InGaZnO4 in a low-density amorphous state at 5.24 g/cm³, O atom (neighbours Ga at 1.87 Å (which has 4 O), In at 2.04 Å (5 O), In at 2.11 Å (4 O); 2.51 Å from the defect) at an O vacancy holding one H (charge -1; as H on metal; the missing O was bonded to 1 Ga and 2 Zn; nearest metals Zn at 1.3 Å, Zn at 1.6 Å, Ga at 1.7 Å, In at 3.1 Å and Zn at 3.5 Å) by HSE06 ΔSCF on r2SCAN geometries (remark: not checked against measurements; a learned potential made the glass; metals trap two of the electrons, and in HSE06 such forms are almost never as stable as charge +1; without the cell's charged background, about 0.2 eV higher per unit of positive charge) => core-level O 1s binding-energy shift (relative to its element's mean in the defect-free film) -0.54 eV
t-phase (P42/nmc) ZrO2 with Al and Ge dopants on 6.25% and 3.12% of the cation sites and compensating vacancies on 1.56% of the O sublattice, stress-free, one quasi-random Zr29Al2GeO63 cell by r2SCAN+rVV10 => volume per cation site 33.36 Å³
disordered RuO2 adlayer on Ru(0001) with surface OH coverage of 3.8 per nm² (model of native RuOx on Ru), reaction BuSH → SBu* + H* (by S-H scission; BuSH = butanethiol), 1.57 nm² cell by RPBE//r2SCAN+rVV10 (remark: not checked against measurements; its electronic state is in doubt; one patch of a glass that a learned potential made) => reaction energy (from the separated reactants to the adsorbed products) 0.07 eV
gas-phase dissociation ZrCl3(NHtBu)⁻ → ZrCl3 + NHtBu⁻ by ωB97M-V//ωB97X-D3(BJ) (remark: not checked against measurements) => dissociation energy at 0 K 4.50 eV
interstitial Sn inside the layer in free-standing monolayer 1T-SnS2 by HSE06 => highest stable charge 2 e, lowest stable charge 0.00 e
bare (0001) surface of α-Al2O3, surface Al atom (bonded to 3 O, and to I of the adsorbate; 0.8 Å above the adsorbate-free surface's top heavy atom; one of 3 alike) beside reacted SiI4 (split into I3Si (on Al and O) and I (on Al)), coverage 0.73 per nm² by r2SCAN ΔSCF on r2SCAN+rVV10 geometries (remark: its lab check passed, but had no case like this; its calibration, in a metal, may not carry over; other products may be lower) => core-level Al 2p3/2 binding energy (from the vacuum level of the adsorbate-free surface, calibrated to one measured line) 78.84 eV
ruthenium adatom on a free-standing trigonal-prismatic (2H) MoS2 monolayer by r2SCAN+rVV10 (remark: not checked against measurements) => formation energy when neutral (from hcp Ru) 3.82 eV
antiperovskite Sc3PbB, r2SCAN structure by LAK => product ρλ of resistivity and mean free path (constant mean free path) 72.3 ×10⁻¹⁶ Ω m²
a free-standing (110) film of 8 cation layers cut from monoclinic (P21/c) ZrO2, with 1 HCl taken up on each face per 39 Å² cell by one-shot HSE06 on r2SCAN+rVV10 orbitals and geometries (remark: not checked against measurements; sensitive to the arrangement of H) => change in ionisation energy from the bare film (from the bulk band edge, mean of both faces) 2.06 eV
zinc-blende GaSb [F-43m], Ge on Sb's site, charge -1, no free-carrier scattering, 1e20 defects/cm³ by HSE06 (partly with r2SCAN force constants) + T-matrix and Boltzmann transport (remark: the same calculation in r2SCAN missed its lab check on dopants that give free carriers; the defect's scattering is probably a little low) => mean phonon-defect scattering rate from the force-constant change alone (0.5 THz) 0.00080 ns⁻¹, mean phonon-defect scattering rate from the force-constant change alone (1 THz) 0.036 ns⁻¹, mean phonon-defect scattering rate from the force-constant change alone (1.5 THz) 1.9 ns⁻¹, mean phonon-defect scattering rate from the force-constant change alone (2 THz) 5.4 ns⁻¹, mean phonon-defect scattering rate from the force-constant change alone (3 THz) 0.62 ns⁻¹
the gas-phase reaction Zr(CF3)(OMe)3 → Zr(CF3)(OMe)2 + OMe by a collision-limit estimate on r2SCAN-D4//PBE0-D3(BJ) (remark: not checked against measurements; a species has a lower, rearranged form) => log10 of an upper bound on the high-pressure rate constant in s⁻¹ (200 °C) -30.6, log10 of an upper bound on the high-pressure rate constant in s⁻¹ (300 °C) -21.8, log10 of an upper bound on the high-pressure rate constant in s⁻¹ (400 °C) -15.7
acac adlayer on Al/Rh-terminated RhAl(110), 1.01 nm² cell, acac: acetylacetonate by rev-vdW-DF2 (remark: not checked against measurements; the surface itself rearranges) => mean formation energy per adsorbate (4.9 per nm², against CH4(g), H2O(g) and H2(g)) 4.83 eV
amorphous SiO2 surface bearing 4.1 OH groups per nm², reaction Ru(dmbd)(CO)3 → Ru(dmbd)(CO)2* + CO (Ru(dmbd)(CO)3 = tricarbonyl(2,3-dimethylbutadiene)ruthenium) at a full inhibitor layer of trimethoxy(propyl)silane (bound by Si(nPr)(OMe)3 + H* → SiC5H13O2* + CH4O; 2.8 per nm²), less one molecule per cell,, 1.45 nm² cell, gas at 10 Pa by transition-state theory on HSE06-D3(BJ)//r2SCAN+rVV10 (remark: not checked against measurements; a spectator ligand has slipped on or left its metal; from a constrained structure, not a true saddle; one patch of a glass that a learned potential made; the products lie above the transition state; the separated products may be too high; the slab has a lower form; with estimated vibrations) => log10 of the net rate per site in s⁻¹, ignoring competing reactions (150 °C) -22.5, log10 of the net rate per site in s⁻¹, ignoring competing reactions (250 °C) -18.4, log10 of the net rate per site in s⁻¹, ignoring competing reactions (350 °C) -15.7
gaseous SiH2(NEtMe), name: (ethylmethylamido)dihydridosilicon by ωB97X-D3(BJ) => Si-H distance (center to ligand) 1.496 Å, Si-N distance 1.721 Å, H-Si-H angle 111 degrees, H-Si-N angle 107 degrees
gas-phase dissociative electron attachment e⁻ + Zn(CH2tBu)Cl → ZnCl + CH2tBu⁻ by PBE0-D3(BJ)//ωB97X-D3(BJ) (remark: not checked against measurements) => thermochemical threshold energy at 0 K 3.01 eV
o-Hf0.5Zr0.5O2(100)/a-SiO2 heterostructure, Zr atom (bonded to 6 O at 2.04 to 2.36 Å; 2.1 Å from the defect's centre; 6.3 Å into the orthorhombic Hf0.5Zr0.5O2 from the interface) at an O vacancy (charge 0; 5.7 Å into the orthorhombic Hf0.5Zr0.5O2 from the interface) in a stack by r2SCAN ΔSCF on HSE06 geometries (remark: atoms' shifts narrowly missed their lab check; one small model of the interface; the alloy is an ordered stand-in) => core-level Zr 3d binding-energy shift (relative to the mean line inside the orthorhombic Hf0.5Zr0.5O2 without the defect) -0.89 eV
clean (0001) surface of ruthenium, reaction triazole → C2H2N3* + H* (by C-H scission; triazole = 1,2,4-triazole), 1.01 nm² cell, gas at 10 Pa by transition-state theory on optB88-vdW//r2SCAN+rVV10 (remark: r2SCAN+rVV10 missed its lab check on sticking probabilities) => Arrhenius activation energy of the reaction from the adsorbed state (250 °C) 0.18 eV, log10 of the rate constant of the reaction from the adsorbed state in s⁻¹ (250 °C) 11.9, log10 of the reverse rate constant in s⁻¹ (250 °C) 2.8, log10 of the reaction probability per collision (250 °C) 0.0
Si-terminated TiSi(210) slab with CH3 adsorbed (bulk axes b < c < a) by RPBE//rev-vdW-DF2 (remark: the same calculation in rev-vdW-DF2 missed its lab check) => adsorption energy (negative if bound) -1.43 eV, formation energy (against CH4(g) and H2(g)) 0.94 eV
clean p(2×2)-reconstructed Si(100) surface with asymmetric (buckled) dimers after uptake of 1.7 H atoms/nm², 1.18 nm² cell by r2SCAN+rVV10 => mean Bader charge before the modification (surface Si bonded to 1 H of the added atoms) -0.02 e, mean Bader charge after the modification (surface Si bonded to 1 H of the added atoms) 0.72 e, mean length of the intact back bonds to Si before the modification (surface Si bonded to 1 H of the added atoms) 2.352 Å, mean length of the intact back bonds to Si after the modification (surface Si bonded to 1 H of the added atoms) 2.375 Å
SiO2 on the {0001} faces of 4H-SiC, interstitial H (charge +1; at the interface at the C face (000-1) of 4H-SiC; nearest its centre are H at 0.0 Å, C at 1.1 Å and Si at 1.8 Å) in a stack by PBEsol on HSE06 geometries (remark: atoms' shifts narrowly missed their lab check; one small model of the interface) => initial-state C 1s binding-energy shift caused by the defect (one atom 1.1 Å from the defect's centre) 1.65 eV, initial-state Si 2p binding-energy shift caused by the defect (one atom 1.8 Å from the defect's centre) 1.26 eV, initial-state Si 2p binding-energy shift caused by the defect (one atom 2.0 Å from the defect's centre) 0.99 eV, initial-state O 1s binding-energy shift caused by the defect (one atom 2.2 Å from the defect's centre) 0.82 eV, initial-state C 1s binding-energy shift caused by the defect (one atom 2.4 Å from the defect's centre) 0.73 eV, initial-state Si 2p binding-energy shift caused by the defect (one atom 2.5 Å from the defect's centre) 0.63 eV
SiF adlayer on the Mo(111) surface, 1.2 nm² cell by rev-vdW-DF2 (remark: a forced packing, past saturation) => mean formation energy per adsorbate (13.3 per nm², against HF(g), SiH4(g) and H2(g)) -2.17 eV
gas-phase dissociative ionization e⁻ + 1,3-C4H6 → CH2CHCCH2⁺ + H + 2 e⁻, parent molecule: 1,3-butadiene by ωB97M-V//ωB97X-D3(BJ) => thermochemical threshold energy at 0 K 11.61 eV
O vacancy near the interface of HfO2/SiO2 on the Si(001) substrate, 4.5 Å into the amorphous HfO2 from interface 2, the first interface of SiO2 with HfO2, total charge 0, reaction: the O vacancy + H2 → 2 H on its cations by r²SCAN (remark: one path at one site in one model; only H's modes are counted; not checked against measurements) => zero-point correction to the forward barrier (with hydrogen) -0.048 eV, zero-point correction to the forward barrier (with deuterium) -0.034 eV, zero-point correction to the reverse barrier (with hydrogen) -0.064 eV, zero-point correction to the reverse barrier (with deuterium) -0.045 eV, zero-point correction to the reaction energy (with hydrogen) 0.015 eV, zero-point correction to the reaction energy (with deuterium) 0.011 eV
interstitial H near the interface of SiO2 on Si(001) under 1.5% biaxial compression, 5.7 Å into the amorphous SiO2 from interface 1, bonded to 1 O at charge +1, bonded to 1 Si at charge -1 by r²SCAN (remark: one site in one model; the same calculation in HSE06 missed its lab check) => transition level above valence band of Si (+1/-1) 0.57 eV
gaseous Ru(Me-amd)2, name: bis(N,N'-dimethylacetamidinato)ruthenium by ωB97M-V//ωB97X-D3(BJ) => ground-state spin multiplicity 3
reaction Sc(cyclo[CCHCHCHCH])(Cp)* → Sc(Cp)* + cyclo[CCHCHCHCH]* on Al/Sc-terminated Al3Sc(111) by harmonic transition-state theory on rev-vdW-DF2 (remark: this method missed its lab check on barriers; DFT didn't follow the whole path) => log10 of the forward rate constant in s⁻¹ (200 °C) 1.9, log10 of the forward rate constant in s⁻¹ (300 °C) 3.8, log10 of the forward rate constant in s⁻¹ (400 °C) 5.1, log10 of the backward rate constant in s⁻¹ (300 °C, per site at unit coverages) 7.6
tungsten (W) [Im-3m], substitutional Ti (W site) at the mixed-character 1/2⟨111⟩ dislocation with 71° between line and Burgers vector, Burgers vector 1/2⟨111⟩, line along ⟨111⟩, glide plane (110), one defect per 8.2 Å of line by PBEsol (remark: the same calculation in r2SCAN missed its lab check) => binding energy to the dislocation (positive if they attract) 0.11 eV
[Sc(H2O)7]³⁺(aq) + SO4²⁻(aq) ⇌ [Sc(SO4)(H2O)5]⁺(aq) + 2 H2O, ligand, in any protonation state: sulfate by ωB97M-V/SMD//B3LYP-D4 with 12 explicit outer waters (remark: this method missed its lab check; the method's mean absolute error on like measurements is 1.8 log units) => log10 of the binding constant at 25 °C 6.6, standard Gibbs energy of reaction at 25 °C -37.6 kJ/mol
O_i defect in amorphous In-Ga-Zn oxide, cation ratio In:Ga:Zn = 2:3:1, at a site where it rests at charge 0 as a peroxide ion, with O bonded to Ga at 1.94 Å, In at 2.12 Å, and O bonded to Ga at 2.00 Å, In at 2.61 Å by r²SCAN (remark: a learned potential made the glass; not checked against measurements, and a related check on crystals missed; a single hole may be bound too weakly; one site in one model; includes a lasting rearrangement of the glass) => effective correlation energy U 0.09 eV
isolated system of one neutral rhodium atom and one neutral lutetium atom, lowest electronic state found, head-on collision, by centre-of-mass energy by scalar-relativistic r2SCAN (remark: not checked against measurements) => distance of closest approach (at 1000 eV) 0.709 Å, distance of closest approach (at 3000 eV) 0.524 Å
α-germanium, pair made of the F interstitial and substitutional Al (F_i–Al_Ge), at the measured lattice, charge -2, atom: Al with 1 F at 1.80 Å and 4 Ge at 2.45 to 2.58 Å, part of the defect by HSE06 ΔSCF on r2SCAN geometries (remark: such values missed their lab check, which had only other elements; one k-point can split like atoms by about 0.3 eV) => core-level Al 2p binding-energy shift (relative to Al on Ge's site at charge -1) -0.05 eV
gas-phase dissociation Te(OH)(OiPr) → Te(OiPr) + OH by B2GP-PLYP-D3(BJ)//ωB97X-D3(BJ) (remark: not checked against measurements) => bond dissociation energy at 0 K 2.80 eV